DFT results

RbPbIO6 [P6322] was studied in r²SCAN, where its bulk modulus divided by modulus of rigidity equals 2.31, its longitudinal wave speed c<sub>L</sub> equals 3.72 km/s, its shear sound velocity equals 1.95 km/s, its v<sub>m</sub> equals 2.18 km/s, its Debye temp. equals 248 K and its κ<sub>L</sub>,min equals 0.62 W m⁻¹ K⁻¹.

GaPSe4 [C2/c] was studied in r²SCAN+rVV10, where its bulk modulus divided by modulus of rigidity equals 2.00, its longitudinal wave speed c<sub>L</sub> equals 2.47 km/s, its shear sound velocity equals 1.35 km/s, its v<sub>m</sub> equals 1.51 km/s, its Debye temp. equals 148 K and its κ<sub>L</sub>,min equals 0.31 W m⁻¹ K⁻¹.

M-SbOF was studied in r²SCAN+rVV10, where its bulk modulus divided by modulus of rigidity equals 1.56, its longitudinal wave speed c<sub>L</sub> equals 3.19 km/s, its shear sound velocity equals 1.88 km/s, its v<sub>m</sub> equals 2.08 km/s, its Debye temp. equals 245 K and its κ<sub>L</sub>,min equals 0.61 W m⁻¹ K⁻¹.

Within r²SCAN, davidlloydite (Zn<sub>3</sub>(AsO<sub>4</sub>)<sub>2</sub>·4H<sub>2</sub>O) is found to have a bulk modulus divided by modulus of rigidity of 2.11, a longitudinal wave speed c<sub>L</sub> of 4.82 km/s, a shear sound velocity of 2.60 km/s, a v<sub>m</sub> of 2.90 km/s, a Debye temp. of 404 K and a κ<sub>L</sub>,min of 1.2 W m⁻¹ K⁻¹.